{"compound": "gaseous PtMe3(NH2)", "system": "name: amidotrimethylplatinum", "method": "PBE0-D3(BJ)//ωB97X-D3(BJ)", "remark": "not checked against measurements; lacks the spin-orbit correction", "vertical photodetachment energy of the anion [eV]": 3.09}